DFT results

Y3Pd8Au in Cm, copper incorporated on the palladium sublattice (site 4 of 4), site fraction 1/24 by HSE06 -> average DOS within approximately ±0.4 eV of the Fermi level 0.280 states/eV per atom
Sc2Pt4AlSi in Amm2, silver incorporated on the platinum sublattice (next to 2 Al, 4 Pt, 4 Sc and 1 Si), site fraction 1/24 by N12 -> average DOS within approximately ±0.4 eV of the Fermi level 0.354 states/eV per atom
lead dioxide (PbO2) in Pnma, cadmium incorporated on the lead sublattice, 12.5% Cd-doped by HSE06 -> average DOS within approximately ±0.4 eV of the Fermi level 0.229 states/eV per atom
MgIrRhAl in F-43m, neutral antisite iridium on the rhodium sublattice, supercell of 32 atoms by HISS -> average DOS within approximately ±0.4 eV of the Fermi level 0.216 states/eV per atom
niobium monoxide (NbO) in Pm-3m, manganese incorporated on the niobium sublattice, site fraction 1/12 by r²SCAN -> average DOS within approximately ±0.4 eV of the Fermi level 0.340 states/eV per atom, spin polarization ratio near the Fermi energy 8.38 %, net μ_spin per cell 3.26 μB, maximum local spin moment 3.691 μB
NbMo3S3Se5 in Cm by HSE06+D3(BJ) (remark: doubtful: the average over energy may be far from the value at the Fermi level itself, and can even change the other way) -> average DOS within approximately ±0.4 eV of the Fermi level 0.227 states/eV per atom
Sr2MgRh4As3 in C222, gold incorporated on the rhodium sublattice (site 2 of 3), site fraction 1/12 by HSE06 -> average DOS within approximately ±0.4 eV of the Fermi level 0.417 states/eV per atom
ScZr4Zn5 in P4/mmm, neutral antisite zirconium on the scandium sublattice, supercell of 40 atoms by r²SCAN -> average DOS within approximately ±0.4 eV of the Fermi level 0.562 states/eV per atom
Sc6IrAg5 in C2/m by HSE06 -> average DOS within approximately ±0.4 eV of the Fermi level 0.554 states/eV per atom
A15 Mo3Ge in Pm-3n, tungsten incorporated on the molybdenum sublattice, 8.33% W-doped by PBEsol -> average DOS within approximately ±0.4 eV of the Fermi level 0.488 states/eV per atom
Mg3Y3IrCuZn in P3, neutral magnesium-site vacancy, supercell of 27 atoms by vdW-DF-C09 -> average DOS within approximately ±0.4 eV of the Fermi level 0.781 states/eV per atom
ScZrRuAg in P4mm, neutral antisite scandium on the zirconium sublattice, supercell of 32 atoms by r²SCAN -> average DOS within approximately ±0.4 eV of the Fermi level 0.709 states/eV per atom